Crystal & System & Method & Remark & Frozen-atom removal energy (to take neutral SiF far away with every atom frozen) [eV] \\
\hline
(2×1)-reconstructed silicon (100) surface with one fluorine atom bonded to each dimer atom & recoil ejection of SiF from the surface, SiF recoiling as a unit along the outward normal, bound to the surface by 3 Si–Si bonds, its Si initially 1.51 Å below the uppermost atom, 1.18 nm² supercell at 0 K & PBEsol on r2SCAN geometries & the same calculation in r2SCAN missed its lab check on differences between elements' cohesive energies & 6.13 \\